## the reaction HCOOH* → HCOO* + H* on Mo(110)
rev-vdW-DF2 results
O-H distance in the transition state (breaking bond): 1.27 Å
magnitude of the transition state's imaginary frequency (rigid slab): 1339 cm-1
net Bader charge on the adsorbate in the transition state: -1.17 e
zero-point correction to the forward barrier: -0.19 eV

## COOH(ads) → CO2(ads) + H(ads) on Ru(0001) at an O precoverage of 11.8 nm⁻², in-plane cell area 1.02 nm²
rev-vdW-DF2 results
O-H distance in the transition state (breaking bond): 1.53 Å
magnitude of the transition state's imaginary frequency (rigid slab): 694 cm-1
net Bader charge on the adsorbate in the transition state: -0.39 e
zero-point correction to the forward barrier: -0.20 eV